First-principles data

When the (100) Ga3Al2P3Sb2 surface (space group Imm2) (thickness t = 4.0 Å) is calculated with HISS, the CBM depth below vacuum is 3.6 eV.
As measured, TiO2 (phase not stated) has an electron affinity of 4.8 eV (single crystal, (110) face, derived from measured work function minus bulk Fermi level depth, UPS and conductivity). We ran PBEsol on the (110) surface of TiO2-II (space group Pbcn) (10.5 Å film) and found that its CBM depth below vacuum is 4.7 eV.
When an isolated sheet of 1T-vanadium(II) bromide (thickness 1 layer) is calculated with HSE06+D3 (remark: not the ground state), the CBM depth below vacuum is 2.4 eV.
When the (010) LaTeO4F surface (space group C2/m) (thickness t = 7.6 Å) is calculated with r2SCAN+D3(BJ)-ATM, the CBM depth below vacuum is 3.9 eV.
When the (100) SnGeO4 surface (space group I4_1md) (thickness t = 9.8 Å) is calculated with PBEsol (remark: doubtful: the cell isn't fully relaxed), the CBM depth below vacuum is 6.4 eV.
When the (010) YHOS surface (space group P2_1/m) (thickness t = 3.9 Å) is calculated with HSE06, the CBM depth below vacuum is 1.6 eV.
When the (010) BaCaSi surface (space group Pnma) (thickness t = 10.0 Å) is calculated with HSE06, the CBM depth below vacuum is 2.0 eV.
When the (010) LaTaN2O surface (space group P2_1/m) (thickness t = 7.8 Å) is calculated with TM, the CBM depth below vacuum is 2.0 eV.